First-principles data

* In2TiSe5 in No. 12, (001) surface plane: DFT (r2SCAN) ionization potential (IP) 5.90 eV
* MgCdS2 in No. 160, (11-20) surface plane: r²SCAN+rVV10 ionization potential (IP) 6.43 eV
* BaSr2AlP3 in Cmce, (001) surface: r²SCAN+rVV10 ionization potential (IP) 3.05 eV
* PaTa2B3O12 in P-1, (10-1) surface: DFT (r2SCAN) ionization potential (IP) 7.27 eV
* Cs2AlBi2 in Pnma, (210) surface: r²SCAN+rVV10 ionization potential (IP) 3.26 eV
* SrSbO2I in No. 63, (010) surface plane: r²SCAN+rVV10 ionization potential (IP) 6.22 eV
* BaY2Be2As4 in No. 166, (10-17) surface plane: r²SCAN+rVV10 ionization potential (IP) 3.76 eV
* Si3B4O12 in C2, (001) surface: r²SCAN+rVV10 ionization potential (IP) 8.25 eV